Hf0.1Ti0.9S3 (space group P21/m, No. 11), statistically disordered mixed crystal | HSE06 | computed Eg (with SOC) 1.15 eV | computed Eg (direct) 1.18 eV | computed bowing parameter b of the energy gap 0.23 eV